Calculated properties

Ti4Rh8Ni3Pd (I4/mmm)
functional: PBEsol
volume per atom: 13.2 Å3/atom